DFT (LDA) run on Al₄Pd₄Ca₃ in I4̄2m, #121, neutral palladium vacancy, 33 atoms/cell finished: DOS within ~0.4 eV of E_F = 0.468 states/eV per atom
DFT-r2SCAN run on PdCoFe₂ in P4/mmm, #123, rhodium replacing cobalt (14-fold site), 16.7% Rh-doped finished: DOS within ~0.4 eV of E_F = 0.590 states/eV per atom, spin polarisation of the electronic states near the Fermi level = -61.35 %, net spin magnetisation per cell = 48.47 Bohr magnetons, maximum local spin moment = 3.225 Bohr magnetons
TM run on IrBa₂O₄ in I4/mmm, #139 finished: DOS within ~0.4 eV of E_F = 0.482 states/eV per atom
DFT-r2SCAN run on Ti3CN2 in P21/m, Cl substituting for C, 1 in 4 finished: DOS within ~0.4 eV of E_F = 0.371 states/eV per atom
rev-vdW-DF2 run on Sn₃AgNi₁₂ in P4/mmm, #123, cobalt replacing nickel (site 1 of 5), 8.33% Co-doped finished: DOS within ~0.4 eV of E_F = 1.058 states/eV per atom, spin polarisation of the electronic states near the Fermi level = -27.24 %, net spin magnetisation per cell = 3.236 Bohr magnetons, maximum local spin moment = 1.718 Bohr magnetons
vdW-DF3-opt1 run on CuAuV₄C₂ in P6̄m2, #187 finished: DOS within ~0.4 eV of E_F = 0.685 states/eV per atom
DFT-r2SCAN run on MnPdLaGe₂ in I4̄m2, #119, neutral manganese vacancy, 25 atoms/cell finished: DOS within ~0.4 eV of E_F = 0.413 states/eV per atom, spin polarisation of the electronic states near the Fermi level = 9.61 %, net spin magnetisation per cell = 16.16 Bohr magnetons, maximum local spin moment = 3.984 Bohr magnetons
DFT-PBEsol run on SnAuCu₄ in C2, #5 finished: DOS within ~0.4 eV of E_F = 0.282 states/eV per atom
GAM run on famatinite-type Cu₃SbSe₄ finished: DOS within ~0.4 eV of E_F = 0.357 states/eV per atom
DFT-PBEsol run on Ga₂MgAg₂Y₂ in C2/m, #12 finished: DOS within ~0.4 eV of E_F = 0.574 states/eV per atom, G_VRH = 32.32 GPa, VRH-averaged elastic modulus E = 84.79 GPa, ω_max(Γ) of the simulation cell = 291.6 1/cm, excess enthalpy over a mechanical mixture of C2/m Y₂Ag₂Ga₃ and C2/m Y₂Ag₂Mg₃ = -22.31 meV atom⁻¹, ν (Hill average) = 0.312
r2SCAN+rVV10 run on RuZrLa₂As₂O₂ in P4̄m2, #115 finished: DOS within ~0.4 eV of E_F = 0.269 states/eV per atom
TM run on CuAuY₂Si₂ in P6̄m2, #187, neutral gold vacancy, 24 atoms/cell finished: DOS within ~0.4 eV of E_F = 0.454 states/eV per atom
DFT-r2SCAN run on CoIrZrHf in F4̄3m, #216 (remark: not the ground state) finished: DOS within ~0.4 eV of E_F = 0.512 states/eV per atom, spin polarisation of the electronic states near the Fermi level = 36.27 %, maximum local spin moment = 1.699 Bohr magnetons
DFT-HSE06 run on Ga₂Ni₄La₃ in C2/m, #12, aluminum replacing gallium, sublattice concentration 1/6 finished: DOS within ~0.4 eV of E_F = 0.588 states/eV per atom
EV93 run on GaCu₂La₂ in C2/m, #12 finished: DOS within ~0.4 eV of E_F = 0.881 states/eV per atom
DFT-PBEsol run on MnCu₃La₂Ge₄ in P4̄m2, #115, neutral lanthanum vacancy, 30 atoms/cell finished: DOS within ~0.4 eV of E_F = 0.459 states/eV per atom, spin polarisation of the electronic states near the Fermi level = 4.19 %, net spin magnetisation per cell = 10.16 Bohr magnetons, maximum local spin moment = 3.271 Bohr magnetons
optB88-vdW run on IrLa₂Ca in R3m, #160, strontium replacing lanthanum (site 1 of 2), sublattice concentration 1/14 finished: DOS within ~0.4 eV of E_F = 1.028 states/eV per atom
DFT-HSE06 run on Zn₁₂CoMg in C2/m, #12, neutral zinc vacancy (site 2 of 4), 28 atoms/cell finished: DOS within ~0.4 eV of E_F = 0.246 states/eV per atom
DFT-HSE06 run on IrAl3 in P63/mmc, Hf substituting for Ir, 5.56% Hf finished: DOS within ~0.4 eV of E_F = 0.127 states/eV per atom
AM05 run on BiAgLa₂ in P4/mmm, #123, cadmium replacing silver, sublattice concentration 1/8 finished: DOS within ~0.4 eV of E_F = 0.906 states/eV per atom
DFT-HSE06 run on Hf4O in C2/c, W substituting for Hf (14-fold site), 1 in 24 finished: DOS within ~0.4 eV of E_F = 0.428 states/eV per atom
BEEF-vdW run on FeCo2NiB4 in Pm, Cr substituting for Fe, 1 in 4 finished: DOS within ~0.4 eV of E_F = 0.472 states/eV per atom
vdW-DF3-opt1 run on Al₄V₅ in I4/mmm, #139, niobium replacing vanadium (next to 6 Al and 6 V), sublattice concentration 1/15 finished: DOS within ~0.4 eV of E_F = 0.706 states/eV per atom
DFT-PBEsol run on Zr7C2N5 in P-1, neutral N-on-C antisite, 28-atom cell finished: DOS within ~0.4 eV of E_F = 0.297 states/eV per atom